HISS gives BaCa3Sn8 (R32) a volume per atom of 33.3 Å³ per atom.

MACE-MPA-0 (machine-learned potential) predicts that V6WMo (Amm2) has an incompressibility of 221 GPa.

WC gives tetragonal Mg-Zr-Rh compound MgZr2Rh (No. 99) an electronic DOS in a window of about ±0.2 eV centered on the Fermi energy of 0.497 states/eV per atom and a Fermi-surface average of v_F of 4.017 10⁵ m/s.

r2SCAN meta-GGA gives SrYB2O6 (R-3) a lowest optical phonon frequency at Γ (imaginary shown as negative) of 104.3 1/cm.

DFT-LDA gives tetragonal RbKH2F4 (No. 97) (under 8 GPa) a lowest optical phonon frequency at Γ (imaginary shown as negative) of 48.62 1/cm, an orientationally averaged electronic relative permittivity ε_r,∞ of 2.188, a long-wavelength index of refraction (isotropic average) of 1.479 and a birefringence (n_e − n_o) of -0.013.

r2SCAN meta-GGA gives GeSb2Se2Te2 (R-3m) (+2% biaxial strain in the (10-10) plane) (remark: without LO-TO splitting) a maximum zone-center phonon frequency (no LO-TO splitting) of 174 1/cm.

PET-OMAD-S (machine-learned potential) predicts that orthorhombic Ga5As4Sb (No. 44) (remark: without LO-TO splitting) has a maximum zone-center phonon frequency (no LO-TO splitting) of 255 1/cm.

MS-PBEl gives cubic Sc-Al-In compound ScAlIn (No. 216) a formation enthalpy of -0.13 eV per atom.

DFT (PBEsol) gives tetragonal Sr-Ag-Pt-Sn compound SrAgPt2Sn (No. 119) a ρ_0λ within the basal plane of 13.67 10⁻¹⁶ Ω m², a (ρλ)_c of 14.67 10⁻¹⁶ Ω m², a Voigt-Reuss-Hill Poisson ratio ν_VRH of 0.396, a longitudinal wave velocity of the polycrystalline aggregate of 3.459 km s⁻¹, a polycrystalline transverse sound velocity of 1.436 km s⁻¹ and a Debye temperature (elastic) of 173.6 K.

SOGGA gives AgAu5Cd2 (I4/mmm) (on the lattice of AgAu5In2) an electronic DOS in a window of about ±0.2 eV centered on the Fermi energy of 0.305 states/eV per atom.

HSE06 hybrid DFT gives tetragonal Au-Cu compound Au2Cu (No. 139) a calculated band-gap energy of 0.00 eV.

SevenNet-0 (machine-learned potential) gives cubic Ti-Nb-Pt compound Ti2NbPt (No. 225) an incompressibility of 175 GPa.

HSE06 hybrid DFT gives Y4NiCu3 (P4/mmm) a volume per atom of 20.8 Å³ per atom.

PET-OMAD-S (machine-learned potential) gives orthorhombic rubidium gold sulfide RbAuS (No. 63) an incompressibility of 15 GPa.

r2SCAN meta-GGA predicts that orthorhombic BiSc2SbO8 (No. 71) has a volume per atom of 12.3 Å³ per atom.

rVV10 gives cubic Sr-La-Cu-Ga compound SrLaCuGa (No. 216) an electronic DOS in a window of about ±0.2 eV centered on the Fermi energy of 0.750 states/eV per atom and a Fermi-surface average of v_F of 4.120 10⁵ m/s.

SevenNet-l3i5 (machine-learned potential) predicts that NaCO3 (R-3c) has a volume per atom of 13.5 Å³ per atom.

HSE06 hybrid DFT gives tetragonal In-Ga-Bi compound InGaBi2 (No. 115) an electronic DOS in a window of about ±0.2 eV centered on the Fermi energy of 0.039 states/eV per atom.

MACE-MPA-0 (machine-learned potential) gives hexagonal ZnZr4C2Sb (No. 187) a lowest optical phonon frequency at Γ (imaginary shown as negative) of 60.50 1/cm.

MGGAC predicts that monoclinic calcium cadmium tin oxide CaCdSn3O8 (No. 8) (remark: doubtful) has a hole effective mass (harmonic mean over directions) of 3.946 mₑ.

r2SCAN meta-GGA predicts that Fe2C (I4/mcm) has a volume per atom of 8.9 Å³ per atom.

DFT (PBEsol) gives trigonal La2Ag2SiAl (No. 156) an incompressibility of 72 GPa.

MACE-MPA-0 (machine-learned potential) gives monoclinic Ga2InBN4 (No. 6) a lowest optical phonon frequency at Γ (imaginary shown as negative) of -353.1 1/cm.

DFT-LDA predicts that monoclinic Ge4S7Te (No. 6) (remark: doubtful: it includes the strain energy of another functional's geometry) has a formation enthalpy of -0.28 eV per atom.